Calculations on Hf on Ga's site in zinc-blende GaAs (space group F-43m) (charge 0, spin 1/2, about D2 symmetry, nucleus: As with 4 Ga at 2.44 to 2.46 Å, 6.23 Å from the atom with the most spin, mean of 4 alike) with r2SCAN on HSE06 geometries (remark: another electronic state than HSE06's; the isotropic part lacks core polarization; in a test radical the isotropic part was over 25% off the all-electron value) yield a ⁷⁵As isotropic hyperfine coupling constant a<sub>iso</sub> of 17.6 MHz and an axial hyperfine interaction parameter b for ⁷⁵As (where A∥ = a + 2b) of 1.65 MHz.